We ran PBEsol with a finer k-mesh on r2SCAN+rVV10 geometries on an MFM capacitor at V = 0 (film: Pca21 Hf0.5Zr0.5O2 (001), both electrodes: TiN (111) with N termination) (8 cation planes thick, ordered alloy, rock-salt TiN strained to fit the film, abrupt single-domain model, polarization counted from cubic fluorite, with 1 O added for each outermost cation at its top interface, polarized toward the top interface) (remark: not checked against measurements; an electrode reconstructed; an electrode reconstructed in the reference capacitor; includes any change in the interface's reconstruction) and found that its energy relative to the stoichiometric interface (O2 reference at 0 K, uncorrected) is -2.42 eV per O added.